At the B3LYP-D4/C-PCM level, the first transition state in the aqueous cleavage of the Si-O bond of Si(OH)2F-OSi(OH)3 (a cluster model of SiO2) by two HF (3 further explicit waters, etchant at 1 mol/L, its parts already together, associative path; at this point: Si-F forms and H transfer) shows an interatomic distance r(Si-O) for the bond to the departing group of 1.618 angstrom, an imaginary frequency (absolute value) of 205 cm-1, a length of the partially formed Si-F bond of 2.265 angstrom and a ∠(incoming group···central atom–leaving group) of 84 degrees.

According to B3LYP-D4/C-PCM, the second activated complex formed as HF splits the silicon–oxygen bond of SiF$_{3}$-OSiH$_{3}$ (a cluster mimicking SiO$_{2}$) in aqueous solution (3 further explicit waters, etchant at 1 mol/L, associative path; at this point: Si-O forms and H transfer) has an interatomic distance r(Si-O) for the bond to the departing group of 1.703 angstrom, an imaginary frequency (absolute value) of 61 cm-1, a length of the partially formed Si-O bond of 2.931 angstrom and a ∠(incoming group···central atom–leaving group) of 75 degrees.

According to B3LYP-D4/C-PCM, the first transition state in the aqueous cleavage of the Si-O bond of Si(OH)3-OC2H5 (a cluster model of deposited SiO2) by acid hydrolysis with H3O⁺ (3 further explicit waters, etchant at 1 mol/L, associative path; at this point: Si-O forms and H transfer) has an interatomic distance r(Si-O) for the bond to the departing group of 1.747 angstrom, an imaginary frequency (absolute value) of 195 cm-1, a length of the partially formed Si-O bond of 2.253 angstrom and a ∠(incoming group···central atom–leaving group) of 179 degrees.

According to B3LYP-D4/C-PCM, the first transition state in the aqueous cleavage of the Si-O bond of Si(OSi(OH)3)2(OH)-OSi(OH)3 (a cluster model of SiO2) by water (3 further explicit waters, in pure water, associative path; at this point: Si-O forms and H transfer) has an interatomic distance r(Si-O) for the bond to the departing group of 1.669 angstrom, an imaginary frequency (absolute value) of 539 cm-1, a length of the partially formed Si-O bond of 1.886 angstrom and a ∠(incoming group···central atom–leaving group) of 86 degrees.

At the B3LYP-D4/C-PCM level, the intermediate in the aqueous cleavage of the Si-O bond of Si(OH)3-OSi(OH)3 (a cluster model of SiO2) by water (helped by H2PO4⁻) (3 further explicit waters, etchant at 1 mol/L, associative path; at this point: adduct) shows an interatomic distance r(Si-O) for the bond to the departing group of 1.805 angstrom.

At the B3LYP-D4/C-PCM level, the third transition state in the aqueous cleavage of the Si-O bond of Si(CH3)2(OH)-OSiH3 (a cluster model of a low-k organosilicate) by HF (3 further explicit waters, etchant at 1 mol/L, associative path; at this point: Si-O breaks and H transfer) shows an interatomic distance r(Si-O) for the bond to the departing group of 1.957 angstrom and an imaginary frequency (absolute value) of 342 cm-1.

According to ωB97X-D3(BJ), the reactant complex of the gas-phase reaction Al(CH3CH(CH3)O)(CH3)2 + cyclo[NHSiH2NHSiH2] → Al(NHSiH2NHSiH2OCH(CH3)2)(CH3)2 (singlet; second reactant: a molecular model of a silazane ring of two Si; surface modeled: silicon nitride) has a Si-O internuclear distance for the bond formed in going from reactants to products of 3.01 angstrom and a Mayer bond order (MBO) of the Si–O bond created during the reaction of 0.04.

According to B3LYP-D4/C-PCM, the first transition state in the aqueous cleavage of the Si-O bond of Si(OH)3-OPO(OH)2 (a cluster model of phosphosilicate glass) by water (3 further explicit waters, in pure water, associative path; at this point: Si-O forms) has an interatomic distance r(Si-O) for the bond to the departing group of 1.698 angstrom, an imaginary frequency (absolute value) of 101 cm-1, a length of the partially formed Si-O bond of 2.320 angstrom and a ∠(incoming group···central atom–leaving group) of 176 degrees.

According to B3LYP-D4/C-PCM, TS3 (Si(OSiH$_{3}$)$_{2}$(OCH$_{3}$)-OSiH$_{3}$ + HF, Si–O cleavage path, SiO$_{2}$ cluster model, aq.) (3 further explicit waters, etchant at 1 mol/L, associative path; at this point: Si-O breaks) has an interatomic distance r(Si-O) for the bond to the departing group of 2.239 angstrom and an imaginary frequency (absolute value) of 106 cm-1.

According to B3LYP-D4/C-PCM, the second transition state in the aqueous cleavage of the Si-O bond of Si(CH=CH2)(OH)2-OSiH3 (a cluster model of a low-k film or a silane's monolayer) by F⁻ (3 further explicit waters, etchant at 1 mol/L, associative path; at this point: Si-O breaks) has an interatomic distance r(Si-O) for the bond to the departing group of 2.333 angstrom and an imaginary frequency (absolute value) of 160 cm-1.

At the B3LYP-D4/C-PCM level, the second intermediate in the aqueous cleavage of the Si-O bond of Si(OSiH3)(OH)2-OSiH3 (a cluster model of SiO2) by H2O2 (keeping its O-O bond) (3 further explicit waters, etchant at 1 mol/L, associative path; at this point: adduct) shows an interatomic distance r(Si-O) for the bond to the departing group of 1.910 angstrom.

At the B3LYP-D4/C-PCM level, the third intermediate in the aqueous cleavage of the Si-O bond of SiF3-OSi(OSiH3)3 (a cluster model of SiO2) by HF (3 further explicit waters, etchant at 1 mol/L, associative path; at this point: adduct) shows an interatomic distance r(Si-O) for the bond to the departing group of 1.905 angstrom.

At the B3LYP-D4/C-PCM level, the first transition state in the aqueous cleavage of the Si-O bond of SiH(OSiH3)2-OSiH3 (a cluster model of hydrogen silsesquioxane) by water (3 further explicit waters, in pure water, associative path; at this point: Si-O forms) shows an interatomic distance r(Si-O) for the bond to the departing group of 1.663 angstrom, an imaginary frequency (absolute value) of 77 cm-1, a length of the partially formed Si-O bond of 2.241 angstrom and a ∠(incoming group···central atom–leaving group) of 85 degrees.

At the B3LYP-D4/C-PCM level, the second transition state in the aqueous cleavage of the Si-O bond of Si(OH)-O at a corner of the cage Si4O6, whose other corners bear H (a cluster model of SiO2) by OH⁻ (3 further explicit waters, etchant at 1 mol/L, associative path; at this point: Si-O breaks) shows an interatomic distance r(Si-O) for the bond to the departing group of 2.168 angstrom and an imaginary frequency (absolute value) of 186 cm-1.

At the B3LYP-D4/C-PCM level, the intermediate in the aqueous cleavage of the Si-O bond of Si(OH)3-OSi(OH)3 (a cluster model of SiO2) by water (helped by NH3) (3 further explicit waters, etchant at 1 mol/L, associative path; at this point: adduct) shows an interatomic distance r(Si-O) for the bond to the departing group of 1.679 angstrom.

At the B3LYP-D4/C-PCM level, the first intermediate in the aqueous cleavage of the Si-O bond of SiF3-OSiH3 (a cluster model of SiO2) by water (helped by F⁻) (3 further explicit waters, etchant at 1 mol/L, associative path; at this point: adduct) shows an interatomic distance r(Si-O) for the bond to the departing group of 1.647 angstrom.

According to B3LYP-D4/C-PCM, the first-formed intermediate in the aqueous reaction of H$_{2}$PO$_{4}$⁻ with the SiO$_{2}$ model cluster SiF$_{3}$-OSiH$_{3}$ that breaks the silicon–oxygen bond (3 further explicit waters, etchant at 1 mol/L, associative path; at this point: adduct) has an interatomic distance r(Si-O) for the bond to the departing group of 1.642 angstrom.

At the B3LYP-D4/C-PCM level, the third transition state in the aqueous cleavage of the Si-O bond of SiF3-OSi(OH)3 (a cluster model of SiO2) by water (helped by HF) (3 further explicit waters, etchant at 1 mol/L, associative path; at this point: H transfer) shows an interatomic distance r(Si-O) for the bond to the departing group of 1.829 angstrom and an imaginary frequency (absolute value) of 342 cm-1.

According to B3LYP-D4/C-PCM, the fourth transition state in the aqueous cleavage of the Si-O bond of SiF3-OAs(OH)2 (a cluster model of arsenic-doped oxide) by HF2⁻ (3 further explicit waters, etchant at 1 mol/L, associative path; at this point: Si-F forms and H transfer) has an interatomic distance r(Si-O) for the bond to the departing group of 1.687 angstrom, an imaginary frequency (absolute value) of 66 cm-1, a length of the partially formed Si-F bond of 2.561 angstrom and a ∠(incoming group···central atom–leaving group) of 81 degrees.

According to B3LYP-D4/C-PCM, the transition state in the aqueous cleavage of the Si-O bond of Si(CH3)3-OH (a cluster model of a low-k organosilicate) by H3PO4 (3 further explicit waters, etchant at 1 mol/L, direct path with no adduct; at this point: Si-O forms and Si-O breaks) (remark: a structure keeps a stray imaginary mode) has an interatomic distance r(Si-O) for the bond to the departing group of 1.863 angstrom, an imaginary frequency (absolute value) of 73 cm-1, a length of the partially formed Si-O bond of 2.371 angstrom and a ∠(incoming group···central atom–leaving group) of 176 degrees.

At the B3LYP-D4/C-PCM level, the third transition state in the aqueous cleavage of the Si-O bond of Si(OH)3-OAl(OH)3⁻ (a cluster model of a silicate of Al) by HF with H3O⁺ (3 further explicit waters, etchant at 1 mol/L, its parts already together, associative path; at this point: H transfer) shows an interatomic distance r(Si-O) for the bond to the departing group of 1.676 angstrom and an imaginary frequency (absolute value) of 500 cm-1.

According to B3LYP-D4/C-PCM, the second transition state in the aqueous cleavage of the Si-O bond of SiF3-OSiH3 (a cluster model of SiO2) by water (helped by NH4⁺) (3 further explicit waters, etchant at 1 mol/L, associative path; at this point: H transfer) has an interatomic distance r(Si-O) for the bond to the departing group of 1.647 angstrom and an imaginary frequency (absolute value) of 328 cm-1.

At the B3LYP-D4/C-PCM level, the second transition state in the aqueous cleavage of the Si-O bond of Si(C2H5)(OH)2-OSiH3 (a cluster model of a low-k film or a silane's monolayer) by water (3 further explicit waters, in pure water, associative path; at this point: Si-O breaks and H transfer) shows an interatomic distance r(Si-O) for the bond to the departing group of 1.933 angstrom and an imaginary frequency (absolute value) of 501 cm-1.

According to B3LYP-D4/C-PCM, the Si(OSiH$_{3}$)(OH)$_{2}$-OSiH$_{3}$ cluster model of SiO$_{2}$ at the second transition state of Si–O cleavage by HF(aq) with H$_{3}$O⁺(aq) (3 further explicit waters, etchant at 1 mol/L, its parts already together, associative path; at this point: H transfer) has an interatomic distance r(Si-O) for the bond to the departing group of 1.656 angstrom and an imaginary frequency (absolute value) of 486 cm-1.